[r2SCAN on HSE06 geometries] 3C-carborundum (F-43m), point defect Au_Si, 3C polytype, charge 0, spin 3/2, about Td symmetry, nucleus: Si with 4 C at 1.85 to 1.89 Å, 3.12 Å from the atom with the most spin, mean of 12 alike: ∫(ρ↑ − ρ↓) dV over the atom's Voronoi cell = 0.015 electrons
[DFT-r2SCAN] AlN (P63mc), C on N's site at the threading edge (a-type) dislocation, Burgers vector 1/3⟨11-20⟩, line along [0001], glide plane (1-100), core structure: 4 ring, one defect per 10.0 Å of line: distance between carbon and its closest atom in the bulk, charge -1 = 1.89 Å, Löwdin charge of C in the bulk, charge state -1 = -1.23 e
[CCSD(T)//ωB97X-D3(BJ)] reaction of CrO2Cl2 with SiH2Cl2 to form CrO2(SiHCl2)Cl and HCl in the gas phase (remark: not checked against measurements; a species has a lower, rearranged form): ΔrH(298 K) = 31.4 kJ mol⁻¹
[DFT-r2SCAN] TiB2 (P6/mmm), Sn migration by the interstitial mechanism (remark: not checked against measurements; may not be converged with the cell's size; a lower path may be missing): transition-state solution energy of Sn, highest saddle, vs. elemental bulk Sn = 17.64 eV
[DFT-PBEsol] cubic Y2O3 (Ia-3), V migration by the interstitial mechanism, path: the lowest for long-range travel, charge +2 (remark: the supercell may bias an open shell's anisotropy; not checked against measurements): strain derivative of the migration barrier for biaxial strain in the (001) plane (tensile positive), minimum over orientations = -86 meV/%, dE_m/dε for in-plane biaxial strain, (001) plane (ε > 0 in tension, max. over orientations) = 14 meV/%, smallest signed change in migration barrier per unit tensile strain over all orientations, uniaxial stress along [110] = -87 meV/%, highest change in migration barrier per unit tensile strain over all orientations, uniaxial stress along [110] = 66 meV/%
[BEEF-vdW on rev-vdW-DF2 geometries] unmodified titanium (0001), ordered monolayer of the amine C4H11N (R-NH2 → RNH2*, R = butyl), packing density 3.85 molecules/nm², 2 per supercell (remark: not checked against measurements; r2SCAN+rVV10's magnetism here may be an artefact): substrate workfunction (WF) before SAM deposition = 4.53 eV
[HSE06 ΔSCF on r2SCAN+rVV10 geometries] bare Ge(100), with buckled dimers (p(2×2)), Mg atom (in C5H5Mg; bonded to 5 C, and to 2 Ge of the surface) of the adsorbed product of the step MgCp2 → Mg(C5H5)* + C5H5*, coverage 0.78 per nm² (remark: its lab check passed, but had no case like this; its calibration, in a metal, may not carry over; the product may have lower forms): EB(Mg 2p3/2) (adsorbate-free surface E_vac = 0, calibrated to one experimental line) = 55.04 eV
[DFT-HSE06] a regular Si-Si bond with added H and OH near the interface of SiO2 on Si0.75Ge0.25(001) strained to Si, 1.6 Å into the Si0.75Ge0.25 from interface 1 (remark: one site in one model; shallow levels aren't counted; a lower structure may be missing; its depth differs with its charge): lowest-energy charge state over the entire Si0.75Ge0.25 bandgap = 0.00 e
[LAK with a full core hole on r2SCAN geometries] amorphous In-Ga-Zn oxide (In:Ga:Zn = 5:1:3), mean spectrum of 8 random O atoms, defect-free, quenched sample 6, 1 eV broadening, energy scale calibrated to ZnO's measured peak (remark: such values missed their lab check; a learned potential made the glass): rising-edge energy at 0.25 Mb in the O K-edge absorption spectrum = 531.63 eV, center of gravity of the O K-edge absorption from 528 to 548 eV = 538.48 eV, O K-edge XANES peak energy (peak 1 of 2) = 534.1 eV, O K-edge XAS peak position (peak 2 of 2) = 537.6 eV
[LAK ΔSCF on r2SCAN geometries] amorphous 10:1:1 indium-gallium-zinc oxide, O atom (of a hydroxyl; neighbours Zn at 1.99 Å (which has 5 O), In at 2.25 Å (6 O), In at 2.33 Å (5 O); H at 0.988 Å; 0.99 Å from the defect) at interstitial H (charge +1; as a hydroxyl; nearest metals Zn at 2.5 Å, In at 2.8 Å, In at 2.9 Å, In at 2.9 Å and In at 3.0 Å) (remark: a learned potential made the glass; without the cell's charged background, about 0.2 eV higher per unit of positive charge): XPS chemical shift ΔEb of the O 1s level relative to its mean in the defect-free film = 1.56 eV
[PBEsol on r2SCAN geometries] an extra Ti atom in amorphous Si2N2O, charge +3, Fermi level at mid-gap, mean over cells' lowest sites (remark: not checked against measurements; a learned potential made the glass; the guest binds to a flaw of the glass in some cells): solution energy referenced to bulk Ti = 2.75 eV, solution energy relative to an isolated Ti atom = -3.07 eV
[B3LYP-D4/C-PCM with no outer waters] [Ce(C6H4O2)2(OH)(H2O)]2- (solvent: water), roughly trigonal prismatic, doublet, ligand bound by 4 phenolic O; ligand, in any protonation state: catecholate: O-H bond distance (most positive H) = 0.969 Å, vibrational zero-point energy = 535.6 kJ mol⁻¹, coordination number of the Ce center = 6